Calculated properties

compound & system & theory & remark & result \\
\hline
Cu adatom on Al-terminated θ-CuAl2(211) & ideal surface with the energetically preferred termination & r2SCAN + transition-state theory with r2SCAN vibrations & this method missed its lab check on pure metals' adatoms; a lower path may exist; this ideal face wouldn't be stable in equilibrium & log10 of the in-plane defect diffusivity perpendicular to [$\bar{1}$11] in cm²/s at 300 °C -11.3 \\
NH$_{3}$_ads + Cl_ads → NH$_{2}$_ads + HCl_ads on Mo$_{2}$N(001) (β phase, Mo/N-terminated) & - & rev-vdW-DF2 & not checked against measurements; the program warned about an electronic state & reaction energy E$_{rxn}$, non-interacting separate adsorbates 1.74 eV \\
a-In–Ga–Zn–O with cation ratio In:Ga:Zn = 4:1:1 & In atom (bonded to 5 O; to 4 O without the defect; 3.73 Å from the defect) at an O vacancy holding one H (charge +1; as H on metal; the missing O was bonded to 4 In; nearest metals In at 2.0 Å, In at 2.1 Å, In at 2.2 Å, In at 2.8 Å and In at 3.7 Å) & HSE06 on r2SCAN geometries & such values missed their lab check, which had only other elements; a learned potential made the glass & ¹¹⁵In NQCC (C_Q) 221 MHz \\
amorphous InGaZnO$_{4}$ cooled from the melt at 270 K/ps & In atom (bonded to 5 O; 2.90 Å from the defect) at interstitial H (charge +1; as a hydroxyl; nearest metals Zn at 2.3 Å, In at 2.5 Å, Zn at 2.8 Å, In at 2.9 Å and Zn at 3.1 Å) & HSE06 on r2SCAN geometries & such values missed their lab check, which had only other elements; a learned potential made the glass & ¹¹⁵In NQCC (C_Q) -236 MHz \\
polar Pca2₁ HfO$_{2}$ containing Al on 6.25% of cation sites together with compensating O-site vacancies on 1.56% of O sites & (111) film, -2% biaxial strain, Hf$_{30}$Al$_{2}$O$_{63}$ SQS cell, homogeneous polarization switching via Pbcm with O crossing the cation planes & HSE06 on r2SCAN+rVV10 geometries & the polar phase is strongly distorted & calculated band-gap energy (at the transition state) 5.24 eV \\
gas-phase dissociative ionization e⁻ + Zr(NMe2)(OH)2 → Zr(OH)2⁺ + NMe2 + 2 e⁻ & - & CCSD(T)//ωB97X-D3(BJ) & not checked against measurements & 0 K thermochemical threshold energy 10.33 eV \\
bimolecular surface step from Al(N(CH$_{3}$)$_{2}$)2* + TaCl$_{5}$* to Al(N(CH$_{3}$)$_{2}$)2Cl* + TaCl$_{4}$* on Al$_{3}$Ta(110) terminated by Al atoms & - & harmonic transition-state theory on optB88-vdW//rev-vdW-DF2 & the same calculation in rev-vdW-DF2 missed its lab check on barriers; a lower minimum lies just before the saddle & lg(k$_{f}$/s⁻¹) at 200 °C, site-normalised, unit coverages 12.1; lg(k$_{f}$/s⁻¹) at 300 °C, site-normalised, unit coverages 12.1; lg(k$_{f}$/s⁻¹) at 400 °C, site-normalised, unit coverages 12.0 \\
titanium at the coincidence-lattice interface of iridium (111) with the (0001) face of β-phase Si$_{3}$N$_{4}$ & areal solute density 1/1.60 nm⁻², commensurate 25:3 surface cells, θ = 30°, ε(Si$_{3}$N$_{4}$) = 3.2%, 3.2% & RPBE & the same calculation in r2SCAN missed its lab check; an idealized interface, with no sites tried inside the Si3N4 & change in ideal work of separation per segregant atom, Rice-Wang thermodynamic model, segregant on the Ir fracture surface (negative if embrittling) 0.30 eV \\